{"compound": "individual O atom on the (0001) surface of Re", "method": "r²SCAN+rVV10", "distance to the closest Re atom at the energetically most favorable site [Å]": 2.01, "adsorption height at the most stable site, measured from the clean surface's topmost atom [Å]": 1.20, "net Bader charge at the lowest-energy adsorption site [e]": -1.06, "absolute Hirshfeld spin moment of the adatom at its most stable site [Bohr magnetons]": 0.00, "energy in the hcp hollow less that in the fcc hollow [eV]": -0.553}